Computed values

| formula | space group | system | functional | remark | result |
|---|---|---|---|---|---|
| ZnSc2GeO6 | P-3m1 | - | rVV10 | - | bulk modulus B_0 104 GPa |
| AlGeO3 | P-31m | - | PBEsol | - | C13 66.79 GPa; C33 201.8 GPa; C44 43.83 GPa; Poisson's ratio (Hill) 0.278; speed of sound (longitudinal, polycrystalline) 7.459 km/s; speed of sound (shear waves, polycrystal) 4.137 km/s |
| K2InF5 | P4/mmm | - | PBEsol | without LO-TO splitting | ω_max(Γ) 557 cm-1 |
| Zn3S2Te | P3m1 | -1.5% biaxial (0001) strain at constant perpendicular cell length | HSE06 | - | calculated minimum vertical band gap 1.264 eV |